* Hf2Ti2S5Se3 (space group P3m1), substitutional Lu impurity at the Hf site (Lu_Hf) (site 1 of 2), 1 in 8: SevenNet-l3i5+D3(BJ) (machine-learned potential) substitution energy 0.16 eV
* LaNi9In2 (space group P4/mbm), (100)-oriented surface, 4.1 Å film: DFT (PBEsol) surface energy 1.92 J/m2
* AgCd2AlTe4 (space group I-42m): hybrid DFT (HSE06) density 5.468 g/cm³, mean distance to the nearest neighbour 2.706 Å, lattice constant a 6.473 Å, lattice constant c 12.61 Å, mean distance from Cd to its 4 nearest neighbours 2.836 Å
* HfZrSe2Te2 (space group P3m1), neutral vacant Zr site (Va_Zr) (site 1 of 2), 48-atom cell: rVV10 (remark: doubtful: the cell, or its vacuum, may be too small for this result) mean outward shift of the defect site's first shell of neighbours 0.096 Å, largest shift of a host atom 0.409 Å
* In3AlN3P (space group P3m1), substitutional C impurity at the N site (C_N) (next to 1 Al), 1 in 12: DFT (r2SCAN) substitution energy 2.33 eV
* ZnTa2O6 (space group Imm2), (100)-oriented surface, 5.6 Å film: DFT (r2SCAN) electron affinity 2.88 eV
* Na2Pb2S3 (space group P-1): DFT (r2SCAN) lattice constant a 4.305 Å, lattice constant b 7.098 Å, lattice constant c 7.342 Å
* PtGaS (space group P21): DFT (r2SCAN) (remark: doubtful) mean electron effective mass 0.54 m_e
* MgLa3Y2 (space group P4/mmm): MACE-MPA-0 (machine-learned potential) bulk modulus 32 GPa
* CuAuSn (space group F-43m), neutral vacant Sn site (Va_Sn), 24-atom cell: DFT (r2SCAN) mean outward shift of the defect site's first shell of neighbours -0.093 Å, largest shift of a host atom 0.093 Å
* K2ICl (space group P4/mmm): PET-OMAD-S (machine-learned potential) shear modulus (Hill average) 7.36 GPa, Young's modulus (Hill average) 18.96 GPa, energy of mixing from KCl and KI in the Fm-3m structure 46.82 meV/atom, Poisson's ratio (Hill average) 0.288, longitudinal speed of sound in a polycrystal 3.044 km/s, transverse speed of sound in a polycrystal 1.661 km/s
* La2Ir5Ni5 (space group Pmmm), substitutional Co impurity at the Ir site (Co_Ir) (next to 4 Ir and 4 Ni), 1 in 10: r2SCAN-L (remark: doubtful: it includes the strain energy of another functional's geometry) substitution energy 0.81 eV
* HfSiC2 (space group P63mc), substitutional Sn impurity at the Si site (Sn_Si) (site 2 of 2), 1 in 12: HSE12 computed widest gap near the Fermi level 1.890 eV, computed gap between filled and empty levels 1.890 eV
* Co2Al5 (space group P63/mmc), substitutional In impurity at the Al site (In_Al) (next to 10 Al and 3 Co), 1 in 20: DFT (PBEsol) density of states within about 0.4 eV of the Fermi level 0.297 states/eV per atom
* CaTlSbCl6 (space group P312), (11-20) surface, 3.5 Å film: DFT (r2SCAN) surface energy 0.24 J/m2
* Cs2LiSb (space group Cmcm), (010)-oriented surface, 21.8 Å film: rev-vdW-DF2 (remark: doubtful: the gap is so narrow that the bands may be crossed or inverted) computed band gap 0.10 eV